r2SCAN with semicore states run on amorphous oxide with a metal composition of In:Ga:Zn = 2:3:1, In atom (bonded to 5 O at 2.05 to 2.23 Å), undefected host, quenched structure no. 8 (remark: such values missed their lab check, which had only other elements; a learned potential made the glass) finished: QCC C_Q for In-115 = 374 MHz
HSE06 run on AlN, Ge–Zr complex (Ge_Al–Zr_Al), charge -1, spin 1/2, about Cs symmetry, nucleus: Al with 4 N at 1.85 to 1.90 Å, 3.34 Å from the atom with the most spin, mean of 2 alike (remark: the isotropic part lacks core polarization) finished: a_iso(²⁷Al) = 22.0 MHz, ²⁷Al dipolar hyperfine coupling b (A∥ = a_iso + 2b) = 1.36 MHz
PBEsol on HSE06 geometries run on ordered Hf0.5Zr0.5O2 (No. 7), La–Ti complex (La_Zr–Ti_Hf), polar orthorhombic phase, Hf and Zr in alternate (001) planes, charge 0, spin 1/2, about C1 symmetry, nucleus: Ti with 7 O at 1.82 to 2.59 Å, part of the defect, 2.59 Å from the atom with the most spin (remark: not checked against measurements; a lower, rearranged state exists) finished: CQ(⁴⁷Ti) = -23.9 MHz
PBEsol run on Ta (Im-3m), randomly placed Ag atoms on Ta sites, 3.0 per 100 lattice sites finished: typical dNN(Ag–Ag) = 4.72 angstrom, typical nearest-neighbor distance from Ag to Ta = 2.86 angstrom, typical dNN(Ta–Ta) = 2.80 angstrom
r2SCAN on r2SCAN+rVV10 geometries run on hydroxylated monoclinic HfO2(001) surface (7.6 bridging OH/nm²), F atom (bonded to Hf of the surface; F-surface Hf 1.99 Å) of reacted NF3 (split into NO (with O from the slab, on O) and 3 × F (on Hf)), θ = 0.95 nm⁻² (remark: other products may be lower) finished: ground-state q_Bader(F) = -0.74 e, Q_Bader of F (final state, incl. core-hole charge) = 0.01 e, Bader electrons gained by the adsorbate upon core-hole creation (overestimates the charge transfer) = 0.26
r2SCAN run on MoSi2 (No. 139), Rh substitutional on Mo (remark: not checked against measurements; may not be converged with the cell's size) finished: heat of solution of rhodium (references: bulk Rh and bulk Mo) = 1.14 eV
r2SCAN run on non-crystalline In-Zn oxide of metal composition In:Zn = 1:5, O atom (bonded to 4 Zn; 2.82 Å from the defect) at interstitial H (charge -1; as a hydroxyl; nearest metals Zn at 2.2 Å, Zn at 2.3 Å, Zn at 2.4 Å, Zn at 2.4 Å and Zn at 2.5 Å) (remark: such values missed their lab check; a learned potential made the glass; metals trap two of the electrons, and in HSE06 such forms are almost never as stable as charge +1; includes a lasting rearrangement of the glass) finished: oxygen-17 quadrupolar coupling C_Q = -2.95 MHz, electric field gradient asymmetry parameter = 0.16
HISS run on theta-Al2O3, F substitutional on O, O site with Al coordination number 3 and average bond distance 1.79 Å, supercell moment 1 μB for charge 0, 0 μB for charge -1, metastable atomic arrangement for charge -1 (remark: one charge is never the lowest (negative U); such values missed their lab check) finished: E_abs for electron photoemission to the conduction band from q = -1 (vertical) = 3.19 eV, vertical PL energy, valence band hole captured by the defect at q = -1 = 4.64 eV
r2SCAN run on heavily Si-doped AlN (P6₃mc) at a doping level of 6.7×10²⁰ cm⁻³ (1.39% of Al replaced), periodic array of neutral dopants, at the undoped r2SCAN lattice, site symmetry m (remark: not checked against measurements; another form is close in energy, and other methods may prefer it) finished: mean stress-free linear lattice strain = -0.030 %, strain along the c axis if the cell were allowed to relax = 0.115 %, in-plane lattice strain (⊥ c) on relaxing the cell = -0.102 %, doping-induced linear strain coefficient β (ε = βN) = -0.44 Å^3, calculated shift in band-gap energy when only the dopants' lattice strain is included = 0.020 eV
transition-state theory on RPBE with r2SCAN+rVV10's prefactor run on single In adatom at a close-packed step on vicinal Al(100) (remark: the same calculation in r2SCAN+rVV10 missed its lab check on barriers) finished: hopping rate per path for step descent at 25 °C = 120000 s⁻¹, hopping rate per path for step descent at 100 °C = 3.4e+06 s⁻¹, hopping rate per path for step descent at 250 °C = 1.4e+08 s⁻¹, hopping rate per path for step descent at 400 °C = 1.1e+09 s⁻¹
HSE06 on r2SCAN+rVV10 geometries run on Sc-doped polar orthorhombic ZrO2 (Pca2₁) with Sc on 12.5% of cation sites and charge-compensating vacancies on 3.12% of O sites, ε = 0% (biaxial), (111) film, Zr28Sc4O62 SQS supercell, uniform P reversal, oxygen moving across the cation planes via a Pbcm structure (remark: not checked against measurements; the polar phase is strongly distorted) finished: ferroelectric switching energy barrier = 189.3 meV per formula unit
r2SCAN+rVV10 on rev-vdW-DF2 geometries run on clean ruthenium (10-10) surface, ordered monolayer of the thiol C12H26S (R-SH → RS* + ½ H2, R = dodecyl), molecular coverage 3.49 nm⁻², 2 per periodic cell (remark: not checked against measurements) finished: grafting energy per molecule from the vapour onto the ungrafted surface (favourable when negative) = -3.48 eV, substrate workfunction (WF) before SAM deposition = 4.83 eV
r2SCAN+rVV10 run on hydroxylated α-cristobalite SiO2(101) (single silanols, 4.9 OH/nm²), band of the antisymmetric N-C stretch of CH3 bonded to N (mixed with the rock of CH3 bonded to N; one mode per cell) at the reacting site after the step O-Hf(C5H5)(NMe2)2* → O-HfH(C5H5)(NMe2)* + MeN=CH2 (earlier: HfCp(NMe2)3 binds at O-H and loses NMe2 as HNMe2), cell covering 1.6 square nanometres (remark: not checked against measurements; the product may have lower forms) finished: infrared band strength per cell for out-of-plane polarisation = 25 km/mol
PBEsol on r2SCAN geometries run on Ta2AlC (No. 194), Re substitutional on Ta (remark: not checked against measurements) finished: heat of solution of rhenium (references: bulk Re and bulk Ta) = 1.48 eV
harmonic transition-state theory on optB88-vdW//rev-vdW-DF2 run on dissociation of adsorbed SiH2I2 into adsorbed SiH2I and I on Ni/Si-terminated NiSi(111) with 7.8 preadsorbed Ni atoms per nm², 1.16 nm² of surface per periodic cell (remark: the same calculation in rev-vdW-DF2 missed its lab check on clean surfaces' barriers; the surface itself rearranges; an adsorbate has partly split; an adsorbed state may be short-lived; it may split as it lands; the path may rise further; only an estimate, as no saddle converged; further bonds break past the saddle) finished: log10(k1/s⁻¹), forward step, T = 200 °C = 11.8, log10(k1/s⁻¹), forward step, T = 300 °C = 11.8, log10(k1/s⁻¹), forward step, T = 400 °C = 11.9
r2SCAN ΔSCF on r2SCAN+rVV10 geometries run on bare Si(111), with adatoms and rest atoms (2×2), C atom (in CH3; bonded to 3 H, and to Si of the surface) of reacted GaMe3 (split into C2H6Ga (on Si) and CH3 (on Si)), coverage 0.65 per nm² (remark: its lab check passed, but had no case like this; the real surface's full reconstruction is left out; other products may be lower) finished: binding energy Eb of the carbon 1s level with respect to the vacuum level of the surface without adsorbates (calibrated to one measured line) = 288.89 eV
HSE06 (relaxed in HSE06) run on interstitial hydrogen in amorphous indium tungsten oxide (In:W = 14:1) (remark: a learned potential made the glass; not checked against measurements) finished: site-to-site spread (SD) of the lowest single-hop O–O proton transfer barrier, q = +1 = 0.23 eV
r2SCAN run on amorphous oxide with a metal composition of In:Ga:Zn = 10:1:1, O atom (bonded to 2 In and 1 Ga; 3.22 Å from the defect) at an O vacancy with one H 2.5 Å away (charge -1; as H on metal; the missing O was bonded to 3 In and 1 Ga; the metals nearest to the vacant site are Ga at 1.6 Å, In at 2.1 Å, In at 2.2 Å, In at 2.4 Å and In at 3.6 Å) (remark: not checked against measurements; a learned potential made the glass; the structure isn't a minimum in HSE06; metals trap two of the electrons, and in HSE06 such forms are almost never as stable as charge +1; without the cell's charged background, about 0.2 eV higher per unit of positive charge; with the core hole its sign may differ) finished: O 1s binding energy shift in the initial-state approximation, relative to the O mean in the pristine film = -0.26 eV, initial-state oxygen 1s core-electron binding energy minus that of the same atom without the defect = -0.09 eV
r2SCAN run on GaN, As–Be complex (As_N–Be_Ga), lowest-energy configuration for each charge state (remark: not checked against measurements) finished: lowest principal elastic dipole moment at charge 0 (positive sign: defect expands the lattice) = 8.9 eV, middle principal value of the elastic dipole tensor Pij at q = 0 (positive = expands the crystal) = 10.8 eV, highest principal component of the elastic dipole tensor, P_max (charge state 0, positive for expansion of the host) = 12.2 eV
rev-vdW-DF2 run on a 5-layer stack of MoS2 in AbA CaC AbA BaB AbA stacking, sites lettered from the bottom, anions in capitals (remark: not checked against measurements; this method probably binds layers somewhat too strongly) finished: interlayer binding energy per interface = 22.71 meV Å⁻²
HSE06 on r2SCAN geometries run on ZnTe (F-43m) with Na on 6.25% of the Zn sites (1.1×10²¹ cm⁻³), periodic array of neutral dopants, at the undoped r2SCAN+rVV10 lattice, no spin-orbit coupling (remark: not checked against measurements) finished: Ec(L) − E_CBM in the undoped host = 0.398 eV, Δ(EL − Ec) of the L conduction valley on doping = -0.015 eV
RPBE on rescaled rev-vdW-DF2 geometries run on diffusion of subsurface P toward the Sc-terminated ScSi(010) surface, axes c < a < b, 1.7 P atoms/nm², from its most stable site 2.15 to 4.3 Å deep to that on the surface (remark: not checked against measurements; run without spin, though it may be magnetic; the saddle leads to a state with a displaced host atom; not the effective barrier, as the route passes a lower minimum that would trap the atom) finished: ETS − EIS without zero-point energy = 0.78 eV
RPBE//rev-vdW-DF2 run on reaction SiH3CH3* → CH3* + SiH3* on Si-terminated CoSi2(111) precovered with 5.4 CH3 per nm², 1.12 nm² of surface per periodic cell (remark: not checked against measurements; the surface itself rearranges; the layer rearranges into a lower form than its reference) finished: ΔE_rxn (species adsorbed separately) = -0.47 eV
PBEsol run on Nb_6 cluster on uncovered β-Mo2N(001), most stable three-dimensional or standing geometry finished: shortest Nb-Nb distance in the cluster = 2.50 angstrom, shortest bond length to surface N = 2.05 angstrom, net Bader charge of the cluster = 1.82 e, Hirshfeld-partitioned net spin moment on the supported cluster = 0.0 μ_B, cluster adhesion energy referenced to the unrelaxed gas-phase cluster in its supported shape (positive means bound) = 19.98 eV